Simulation summary

crystal, symmetry, theory, result
wolframite-type ScTaO4, P2/c, r2SCAN+rVV10, magnetic moment 0.00 μB per atom
ScNbO3F2, Pc, HSE, theoretical band gap 4.43 eV
Ag2TaSbO6, R-3, r²SCAN, density 8.54 g/cm³; cohesive energy 4.99 eV/atom
Lu2In4O9, P-3c1, an optimally tuned hybrid (PBE-based), tuned share of exact exchange at short range 25.8 %; spread of the Wannier function that it's tuned on 1.15 Å²
Mg2PbP2, P-3m1, r2SCAN+rVV10, formation energy -0.53 eV per atom
Rb2PtS, Cmcm, HSE, theoretical least direct gap 1.96 eV; density 5.46 g/cm³; energy above competing phases 50 meV/atom
LiLaSiTe, P-3m1, "a learned potential, on a structure that the potential relaxed and DFT didn't", "volume by a learned potential, on a structure that it relaxed and DFT didn't 24.23 Å³ per atom; formation energy by a learned potential, on a structure that it relaxed and DFT didn't -1.165 eV per atom; energy above rivals by a learned potential, on a structure that it relaxed and DFT didn't 25 meV per atom"
TiVRu2, Fm-3m, r²SCAN, formation energy -0.55 eV per atom
SrCaAl4Se8, P422, DD-r2SCANH with spin-orbit coupling, excess of the least direct gap over the band gap by DD-r2SCANH 0.00 eV
Cu3Sn4Te2I7, P3m1, HSE06+D3, theoretical least direct gap 0.79 eV; density 5.86 g/cm³; energy above competing phases 64 meV/atom
MgSnP2, I-42d, "r2SCAN with independent particles and r2SCAN's gap, where absorption reaches 1 per μm", photon energy at which absorption reaches 1 per μm 1.87 eV
kyawthuite (BiSbO4), C2/c, Boltzmann equation in PBEsol, mean lattice thermal conductivity in PBEsol at 300 K 6.39 W/(m K)
CsAg3S2, P-3m1, r2SCAN+rVV10, change of the mean refractive index with pressure 112.85 10⁻³ per GPa; largest stress-optic coefficient 145.7 per TPa; largest acousto-optic figure of merit for longitudinal sound 621.54 10⁻¹⁵ s³/kg; largest Brillouin figure n⁷p²/ρv 1318.1 10⁻⁹ m² s/kg
Cr2(CN2)3, R-3c, r²SCAN, largest atomic moment 2.48 μB; magnetisation 0.57 T; lead of parallel spins over the best other order 21 meV per magnetic atom
RbGaSi2O6, C222_1, PBE0, band gap by PBE0 6.89 eV
Hf2CS MAX phase, -, GGA-PBEsol, ratio of the highest to the lowest resistivity by direction 1.74; phonon-limited resistivity at 300 K along the best direction 10.43 μΩ cm; resistivity at 300 K of a square wire 8 nm wide 35.1 μΩ cm; Drude lifetime of the electrons at 300 K 33.4 fs; plasma energy in PBEsol 3.47 eV; phonon-limited resistivity at 77 K by Ziman's formula 1.37 μΩ cm